First-principles data

* solid Fe(C8H12ISi)2 (C8H12ISi has SMILES C[Si](C)(C)[c-]1ccc(I)c1), molecular crystal, space group P21/c, 4 formula units per primitive cell: PBE0-D4//rev-vdW-DF2 (remark: the same calculation in rev-vdW-DF2 missed its lab check on differences between like compounds) static energy of sublimation ΔE_sub, phonons and molecular vibrations excluded 117.8 kJ/mol, latent heat of sublimation at 298 K, estimated by subtracting 2RT from the static energy 112.8 kJ/mol, D4 vdW part of the vibrationless sublimation energy 134.1 kJ/mol
* solid Mn2(C8H6)(CO)6 (C8H6 has SMILES C1=CC2=CC=CC2=C1), molecular solid, space group: P-1, formula units per primitive cell: 1: PBE0-D4//rev-vdW-DF2 (remark: the same calculation in rev-vdW-DF2 missed its lab check on differences between like compounds) static energy of sublimation ΔE_sub, phonons and molecular vibrations excluded 110.4 kJ/mol, latent heat of sublimation at 298 K 104.5 kJ/mol, D4 vdW part of the vibrationless sublimation energy 115.0 kJ/mol
* sublimation In2(C4H7O3)2(Me)4(s) → In2(C4H7O3)2(Me)4(g) (C4H7O3 has SMILES COC(=O)C(C)[O-]), molecular crystal, space group P1, 1 formula unit per primitive cell: PBE0-D4//rev-vdW-DF2 (remark: the same calculation in rev-vdW-DF2 missed its lab check on differences between like compounds) static energy of sublimation ΔE_sub, phonons and molecular vibrations excluded 108.4 kJ/mol, latent heat of sublimation at 298 K 103.8 kJ/mol, D4 vdW part of the vibrationless sublimation energy 120.1 kJ/mol
* solid Sr(C13H22N)2 (C13H22N has SMILES Cc1c(C)c(CCN(C)C)[c-](C)c1C), molecular crystal, R-3c symmetry, primitive-cell Z = 6, hypothetical structure with the Ba analogue as template: PBE0-D4//rev-vdW-DF2 (remark: the same calculation in rev-vdW-DF2 missed its lab check on differences between like compounds) static energy of sublimation ΔE_sub, phonons and molecular vibrations excluded 129.5 kJ/mol, latent heat of sublimation at 298 K, estimated by subtracting 2RT from the static energy 124.6 kJ/mol, D4 vdW part of the vibrationless sublimation energy 138.5 kJ/mol